Computed values

crystal; space group; case; method; remark; result
NbHfCN; R3m; -; DFT (PBEsol); without LO-TO splitting; ω_max(Γ) 650 cm-1
InAlBSb₃; P3m1; -; MS2; -; average DOS within approximately ±0.2 eV of the Fermi level 0.069 states/eV per atom
CuAl₂AsTe₂; I-4m2; -; DFT-LDA; -; CBM effective mass 0.22 m0
MgZn₃Se₃Te; Pmm2; -; PET-OMAD-S (machine-learned potential); -; B_0 54 GPa
2H-TaS2; P63/mmc; +1.5% uniaxial strain along [1-100]; rev-vdW-DF2; -; "average DOS within approximately ±0.2 eV of the Fermi level 0.799 states/eV per atom; strain energy per atom 2.419 meV/atom; axial stress under uniaxial loading (tensile positive) 2.688 GPa"
BaSrOsH₆; F-43m; -; HSE06 hybrid DFT; -; CBM effective mass 0.97 m0
PtTe; R3m; -; optB88-vdW; -; average DOS within approximately ±0.2 eV of the Fermi level 0.531 states/eV per atom
HfTi₂Pt₄Bi₄; I-42m; -; r2SCAN meta-GGA; -; "theoretical density 12.18 g/cm³; average nearest-neighbour interatomic distance 2.712 Å; unit cell dimension a 6.439 Å; lattice parameter c 12.43 Å; d_avg (Bi site to first-shell neighbours) 2.904 Å"
WPdNi; Cmcm; -; r2SCAN meta-GGA; -; cell volume per atom 13.5 Å³/atom
AgSb₃S₆; C2/m; -; PET-OMAD-S (machine-learned potential); -; lowest zone-center optical phonon frequency (negative if imaginary) 45.12 cm-1
RbKTl2Ag4Te4; C2/m; -; DFT (PBEsol); -; ⟨d⟩ from the Ag site to its 3 NNs 2.740 Å
CeSnO₄; P4/mmm; -1.5% biaxial strain parallel to (001); HISS; -; "theoretical direct band gap 3.481 eV; strain energy per atom 8.876 meV/atom; average in-plane stress (tensile positive) -8.391 GPa"
Cu₂CdPbS₂Se₂; C2; -; DFT (PBEsol); without LO-TO splitting; ω_max(Γ) 287 cm-1
MgCdZn₂S₄; P-42m; -; DFT (PBEsol); -; "elastic stiffness c13 58.74 GPa; elastic stiffness c33 92.58 GPa; elastic stiffness c44 33.12 GPa; ν_VRH 0.341; polycrystalline longitudinal sound velocity 5.104 km/s; S-wave velocity of the polycrystalline material 2.506 km/s"
Zn₃V₂O₈; P-1; -; DFT (PBEsol); -; lowest zone-center optical phonon frequency (negative if imaginary) 61.68 cm-1
NaCdIrH₆; F-43m; -; HISS+SOC; -; cell volume per atom 9.3 Å³/atom